Computed values

orthorhombic Ag4Al [#65]
functional: DFT-HSE06
calculated band gap: 0.00 eV

AgCuCdSnSeS3 [P1], +3% biaxial strain in the (010) plane, other dimensions held
functional: r2SCAN+D3(BJ)-ATM
calculated band gap: 0.20 eV

orthorhombic Cs3VO2S2 [#44]
functional: DFT-PBEsol
mean atomic volume: 31.9 Å³/atom

monoclinic Ta2W2Ti [#12]
functional: DFT-PBEsol
remark: without LO-TO splitting
highest-frequency Γ mode without LO–TO splitting: 224 cm^-1

tetragonal Pd2CuAl4 [#123]
functional: HSE12
D(E) averaged from about 0.2 eV below to about 0.2 eV above EF: 0.250 states/eV per atom

orthorhombic Cs3VO4 [#44]
functional: DFT (LDA)
mean atomic volume: 21.7 Å³/atom

SrRhGa [P4/nmm], -1.5% biaxial strain in the (001) plane
functional: MACE-MPA-0 (machine-learned potential)
mean atomic volume: 24.3 Å³/atom

tetragonal K2Na2OSe [#99], (100) biaxial strain, ε∥ = +1.6%, ε⊥ = 0
functional: DFT-PBEsol
lowest q = 0 optical phonon frequency ν_opt (minus sign if imaginary): -54.33 cm^-1
one-third of the trace of the high-frequency dielectric tensor: 3.837
orientationally averaged refractive index in the long-wavelength limit: 1.959

Hf2Zr3VN6 [P-62m]
functional: DFT (LDA)
formation energy from the elements: -1.98 eV/atom

ilmenite MgSnO3
functional: MACE-MPA-0 (machine-learned potential)
mean atomic volume: 11.7 Å³/atom

MoPdNi2Ge2 [P4mm], -1.5% uniaxial strain along [001], other dimensions held
functional: TASK
D(E) averaged from about 0.2 eV below to about 0.2 eV above EF: 0.735 states/eV per atom

tetragonal ScRhAu2 [#123], +1.5% axial strain in the [110] direction
functional: mBEEF
mean atomic volume: 16.3 Å³/atom

trigonal Na3HF2 [#164]
functional: SOGGA11
remark: without LO-TO splitting
highest-frequency Γ mode without LO–TO splitting: 823 cm^-1

tetragonal NbZn2Ga [#123], -2.25% axial strain in the [100] direction
functional: DFT (LDA)
D(E) averaged from about 0.2 eV below to about 0.2 eV above EF: 0.217 states/eV per atom
average electron speed at the Fermi level: 7.316 10⁵ m/s

hexagonal TiNiP [#187]
functional: RPA@r2SCAN
formation energy from the elements: -0.89 eV/atom

cubic MgRuPdIn [#216]
functional: WC
formation energy from the elements: -0.29 eV/atom